DFT results

r²SCAN gives ordered TaGe1.5Si0.5 (P3_112) an energy of formation of -0.2 eV/atom.

r²SCAN gives Cr7C5 (C2/m) an energy of formation of 0.1 eV/atom.